Computed values

HfZrVN3 (P3m1), on the lattice of HfZrTiN3 | HSE06 | density of states within about 0.2 eV of the Fermi level: 0.408 states/eV per atom
ordered LiSn₀.₅Ge₀.₅Se₁.₅S₀.₅ (Cm), under biaxial strain of +0.8% in the (100) plane | r2SCAN | volume: 24.4 Å³ per atom